First-principles data

r²SCAN gives a defect pair of Ga-site Si and an O-site vacancy in indium gallium zinc oxide (InGaZnO4) in P2/m, #10 (ordered cations, at the O site with nearest neighbours 1 Ga + 3 In (d_avg = 2.15 Å), spin moment 0 μB in the +3 charge state and 1 μB in the +2 charge state) (remark: one charge is never the lowest (negative U); the pair isn't bound at some charges; this method missed its lab check) a transition level above valence band (+3/+2) of 1.65 eV and a transition level below conduction band (+3/+2) of 0.15 eV.
r²SCAN gives O-site N in α-quartz SiO2 (total magnetization (μB): 1 for q = 0, 0 for q = -1) (remark: such barriers missed their lab check, and real ones can be far lower) a classical capture barrier from the configuration-coordinate curves (electron capture at charge 0) of 1.10 eV, a Marcus capture barrier (electron capture at charge 0) of 1.18 eV and a Marcus capture barrier (hole capture at charge -1) of 0.53 eV.